Computed values

We ran MEAM (force field) on FeCo3 (Pmm2) and found that its cell volume per atom is 11.3 Å^3/atom.

When a free-standing 2D crystal of GeBi2SeTe3 (two layers, parallel, Se over Bi) is calculated with HSE03 (remark: doubtful: it includes the strain energy of another functional's geometry), the bilayer binding energy is -0.018 J m-2.

When AlSb is calculated with GGA-PBEsol, the estimated Vickers hardness (empirical correlation) is 4.347 GPa, the longitudinal wave velocity of the polycrystalline aggregate is 4.657 km/s, the aggregate shear-wave velocity VS is 2.652 km/s and the ΘD (elastic) is 281.9 K. Experimentally, AlSb (F-43m) has a Knoop hardness of 4 GPa, a longitudinal speed of sound of 4.85 km/s (298 K), a transverse speed of sound of 2.84 km/s and a Debye temperature of 292 K (zincblende, 300 K).

When a free-standing 2D crystal of WS2 (two layers, parallel, S over W) is calculated with DFT-LDA (remark: doubtful), the ionisation energy is 5.53 eV.